Simulation summary

We ran PET-MAD-S 1.6 (machine-learned potential) on Cd2SPo (I-42d) (remark: without LO-TO splitting) and found that its highest zone-center phonon frequency is 255 cm⁻¹.

When MoNb₂Ti (#216) is calculated with PET-OMat-S (machine-learned potential) (remark: without LO-TO splitting), the highest zone-center phonon frequency is 234 cm⁻¹.

When Rh₃MnSc₂ (#164) is calculated with DFT-PBEsol (remark: without LO-TO splitting), the highest zone-center phonon frequency is 263 cm⁻¹.

We ran DFT-PBEsol on Zr2TaC2N (P3m1) (remark: without LO-TO splitting) and found that its highest zone-center phonon frequency is 607 cm⁻¹.

We ran DFT-PBEsol on CuAgSr (#187) (remark: without LO-TO splitting) and found that its highest zone-center phonon frequency is 170 cm⁻¹.

We ran DFT-PBEsol on Rh₅W (#38) (remark: without LO-TO splitting) and found that its highest zone-center phonon frequency is 249 cm⁻¹.

When NiCo₅Ru (#160) is calculated with PET-OMat-S (machine-learned potential) (remark: without LO-TO splitting), the highest zone-center phonon frequency is 265 cm⁻¹.

We ran PET-MAD-S 1.6 (machine-learned potential) on RuTa₄ (#87) (remark: without LO-TO splitting) and found that its highest zone-center phonon frequency is 183 cm⁻¹.

We ran DFT-r2SCAN on VCo4Ga3 (I4/mmm) (remark: without LO-TO splitting) and found that its highest zone-center phonon frequency is 293 cm⁻¹.

When ordered CoSn₀.₅Ge₀.₅ (#14) is calculated with DFT-r2SCAN (remark: without LO-TO splitting), the highest zone-center phonon frequency is 310 cm⁻¹.

When Pt₃RhRu₄ (#99) is calculated with DFT-PBEsol (remark: without LO-TO splitting), the highest zone-center phonon frequency is 249 cm⁻¹.

When Al₅Rh₆Mn (#65) is calculated with DFT-PBEsol (remark: without LO-TO splitting), the highest zone-center phonon frequency is 396 cm⁻¹.